First-principles data

Compound & System & Method & Shortest bond from adsorbate S to surface Zr [Å] \\
\hline
EtSH adsorbed on hydroxylated monoclinic ZrO2(-111), with 2.3 terminal OH, 2.3 bridging OH and 2.3 H2O per nm² & molecular adsorption, coverage 0.75 nm⁻² & r2SCAN+rVV10 & 2.89 \\